- an O vacancy in a stack of monoclinic HfO2(001) between TiN(111) electrodes, 0.9 Å from the electrode's outer plane at interface 2, at a site bonded to 1 Hf + 3 Ti, 6.3×10¹³ per cm²: r²SCAN (remark: one site in one model; not checked against measurements) E_f at the electrode's E_F (O2 molecule reference) 5.27 eV, E_scav of this O onto an interior N site of the electrode, that N pushed towards or into the interface (negative = favourable) 5.19 eV, ΔE_scav for O from this site into a N vacancy already present in the electrode (< 0 favourable) 0.43 eV, reaction energy for moving this site's oxygen atom to the nearer interface (negative = exothermic) -0.42 eV